{"compound": "MgO", "space_group": "Fm-3m, No. 225", "system": "phosphorus interstitial (P_i), most stable configuration on the diffusion path", "method": "DFT-PBEsol", "remark": "not checked against measurements", "relaxation volume (charge -1, Fermi level at the valence band top) [Å³]": 35.4, "relaxation volume (charge -1, Fermi level at the conduction band bottom) [Å³]": 25.7}
{"compound": "NiSi2", "space_group": "Fm-3m, No. 225", "system": "platinum at the silicon position (Pt_Si)", "method": "DFT-r2SCAN", "remark": "the real crystal may never be dilute in its defects", "relaxation volume (192-site supercell) [Å³]": -1.3, "distance from the defect atom to the nearest Ni atom [Å]": 2.57, "Bader charge of the Pt defect atom [e]": -0.98}